compound; space group; functional; remark; energy of mixing from HgMg2S2Se and HgMg2Te2Se in the P3m1 structure [meV/atom]
trigonal Hg4Mg8TeS7Se4; P3m1, no. 156; AM05; doubtful: it includes the strain energy of another functional's geometry; 2.936